## low-cristobalite SiO2(101) carrying 4.9 single silanol (≡Si–OH) sites per nm², etch step (*O)SnF3 + HCl(g) → *OH + SnClF3(g) (HCl breaking the last Sn-O back bond; once the site has reacted with 2 HF; Sn in place of the reacting Si atom; the site also has a dative bond to *OH), 1.63 nm² cell
r²SCAN+rVV10 results
highest occupied level of the slab relative to the vacuum level before reaction: -8.69 eV
slab LUMO energy vs. vacuum before the reaction step: -3.06 eV
highest occupied energy level of the slab relative to vacuum after the reaction step and removal of any gaseous product: -8.13 eV
E_LUMO of the reacted slab (E_vac = 0, any gas product removed): -1.56 eV

## Si(111) slab whose topmost Si atoms each carry one H, reaction Si-H* + SiH2(NEt2)2 → Si-SiH2(NEt2)* + HNEt2 (ligand exchange on a hydrogen-ended surface), 1.15 nm² cell
r²SCAN+rVV10 results
remark: its k-points omit Γ, so the gap may be too wide
highest occupied level of the slab relative to the vacuum level before the reaction: -5.05 eV
energy of the slab's lowest unoccupied state relative to the vacuum level before reaction: -3.62 eV
highest occupied level of the slab relative to the vacuum level after the reaction and removal of any gaseous product: -4.67 eV
post-reaction slab LUMO (vs. vacuum, any volatile product removed): -3.25 eV

## NH2/NH-terminated β-Si3N4(0001) (6.0 NH2/nm², 6.0 NH/nm²), etch step (*N)2(*NH)Si(SH) + HF(g) → (*N)2(*NH)SiF + H2S(g) (HF replacing SH), 1.50 nm² cell
r²SCAN+rVV10 results
highest occupied level of the slab relative to the vacuum level before reaction: -4.55 eV
slab LUMO energy vs. vacuum before the reaction step: -0.64 eV
change in outward dipole moment per cell from the initial surface to the transition state: -0.03 e Å

## Si0.5Ge0.5(100)-2×1 with one Cl saturating the dangling bond of each dimer atom, etch step (*Ge)(*Si)GeCl2 + Cl2(g) → (*Ge)GeCl3 + *SiCl (Cl2 breaking the Ge-Si back bond; once the site has reacted with 1 Cl2), at the Ge that starts bonded to Cl at 2.18, Cl at 2.27, Si at 2.44 and Ge at 2.52 Å, whose 2.44 Å bond breaks, 1.22 nm² cell
r²SCAN+rVV10 results
remark: includes the strain of a crowded layer; its k-points omit Γ, so the gap may be too wide; one random arrangement of the alloy
highest occupied level of the slab relative to the vacuum level before reaction: -6.28 eV
slab LUMO energy vs. vacuum before the reaction step: -4.85 eV
highest occupied energy level of the slab relative to vacuum after the reaction step and removal of any gaseous product: -6.55 eV
E_LUMO of the reacted slab (E_vac = 0, any gas product removed): -5.02 eV